First-principles data

r2SCAN predicts that C at the symmetric Σ11 (113)[1-10] tilt GB in face-centered cubic Ir (1.17 at/nm² of solute) (remark: this method missed its lab check) has a segregation energy from its most stable site in bulk Ir (negative if bound) (most stable site) of -0.56 eV.